Al3SbAs2 in Imm2 by DFT-PBEsol (remark: doubtful) => static dielectric constant 12.4
LiZnPO₄ in I4̄, No. 82 by DFT-PBEsol => static dielectric constant 5.7
CaAlGeO4F in C2/c by DFT-PBEsol => static dielectric constant 10.0
SrPbScBiO₆ in R3, No. 146 by DFT-PBEsol => static dielectric constant 48.0
ScIn₂GaO₆ in R3, No. 146 by DFT-PBEsol => static dielectric constant 15.5
Li₃Al₂GaO₆ in Cm, No. 8 by DFT-PBEsol => static dielectric constant 9.2
MgCdZnSeS₂ in C2, No. 5 by DFT-PBEsol => static dielectric constant 8.8
CsRbH2Br3Cl in C2 by DFT-PBEsol => static dielectric constant 7.5
Cu₂MoWO₇ in P1̄, No. 2 by DFT-PBEsol (remark: doubtful) => static dielectric constant 19.6
Ti5Pt5Ge2Si3 in Imm2 by DFT-PBEsol (remark: doubtful) => static dielectric constant 23.4
NaLi₃H₄Se₄ in P2, No. 3 by DFT (r2SCAN) => static dielectric constant 5.3
K₂HfH₆ in P6̄2m, No. 189 by DFT-PBEsol => static dielectric constant 7.0
Na2TaNbO6 in R3 by DFT-PBEsol => static dielectric constant 76.1
Sr₅N₂SeS in Cm, No. 8 by DFT-PBEsol (remark: doubtful) => static dielectric constant 18.3
Au3TaSe2S2 in Cmm2 by DFT-PBEsol (remark: doubtful) => static dielectric constant 8.6
Mg2ZnHgSe4 in Cm by DFT-PBEsol (remark: doubtful) => static dielectric constant 10.9
Ba₃SrO₈ in Immm, No. 71 by DFT-PBEsol => static dielectric constant 18.9
YScIn₂N₄ in I4̄m2, No. 119 by DFT-PBEsol => static dielectric constant 57.0
CaGa₂As₂O₇ in R32, No. 155 by r2SCAN+D3(BJ) => static dielectric constant 10.5
NaLi₃H₁₂Si₈O₂₄ in P1, No. 1 by DFT-PBEsol (remark: doubtful: the cell isn't fully relaxed) => static dielectric constant 6.0
Ca2ZrPbO6 in R3 by DFT-PBEsol => static dielectric constant 18.9
Lu₂Si₂O₇ in P4₃2₁2, No. 96 by DFT (r2SCAN) => static dielectric constant 9.4
LiCd₂GaSe₄ in I4̄2m, No. 121 by DFT-PBEsol => static dielectric constant 9.8
B1 SrS by DFT (r2SCAN) => static dielectric constant 10.5 [experiment: static permittivity 9.4]
Li2TlAsSeS3 in Cm by DFT-PBEsol (remark: doubtful) => static dielectric constant 13.6
MgCu2SiS2Te2 in Fmm2 by DFT-PBEsol (remark: doubtful) => static dielectric constant 11.9
K2MgZrS4 in P2/m by DFT-PBEsol (remark: doubtful) => static dielectric constant 22.2
rock salt SrPo by r2SCAN+D3(BJ)-ATM => static dielectric constant 11.1
Zn6SiGe2O12 in P1 by DFT (r2SCAN) => static dielectric constant 7.6
LaSnSbO₆ in P312, No. 149 by DFT-PBEsol => static dielectric constant 14.2
CuInSe2 in I-42m by DFT-PBEsol => static dielectric constant 11.9 [experiment: CuInSe2 (I-42d): static permittivity 13.6]
SrZnC₂O₆ in R3̄, No. 148 by DFT-PBEsol => static dielectric constant 11.9